Crystal	Space group	Functional	Result
ordered MgAl₀.₇₅Ga₀.₂₅AsO	P1	r2SCAN	nearest-neighbor distance averaged over Al atoms 1.824 Å
Al₂InBNP₃	Cm	r2SCAN	nearest-neighbor distance averaged over Al atoms 2.092 Å; nearest-neighbor distance averaged over In atoms 2.297 Å